[RPBE//r2SCAN+rVV10] amorphous SiO2 with 1.4 free OH per nm², etch step (*O)3SiF + HF(g) + NH3(g) → (*O)2SiF2 + *OH + NH3(g) (HF breaking the Si-O back bond, with NH3 as the proton's relay), at the Si that starts bonded to F at 1.58, O at 1.62, O at 1.64 and O at 1.66 Å, whose 1.66 Å bond breaks, 1.45 nm² cell (remark: not checked against measurements; one patch of a glass that a learned potential made; one site of one small amorphous model; the surface is metastable, as it has a lower form): co-adsorption energy of both molecules before reaction (negative if bound) = -0.53 eV, reaction energy (from the separated reactants to the separated products, at the best site found) = -1.38 eV, reaction energy (from the separated reactants to the adsorbed products, before desorption) = -1.47 eV
[RPBE//r2SCAN+rVV10] NH2/NH-terminated β-Si3N4(0001) (6.0 NH2/nm², 6.0 NH/nm²), etch step (*N)2GeF2 + HF(g) + H2O(g) → (*N)GeF3···*NH + H2O(g) (HF adding across the Ge-N back bond, with H2O as the proton's relay; once the site has reacted with 1 HF; Ge in place of the reacting Si atom; the site also has a dative bond to *NH2), periodic slab with a lateral area of 1.50 nm² (remark: not checked against measurements): co-adsorption energy of both molecules before reaction (negative if bound) = -0.74 eV